| Formula | Symmetry | Theory | Average bond length from Sb to its 2 closest atoms [Å] |
|---|---|---|---|
| Ag₂KCs₃Sb₂ | No. 6 | hybrid DFT (HSE06) | 2.708 |